Calculated properties

(001) B1 PbS surface, 9.0 Å film by PBEsol -> surface energy γ 0.32 J m⁻²
(001) TiMo2Si6 surface [C222], 6.5 Å film by PBE -> surface energy γ 2.08 J m⁻²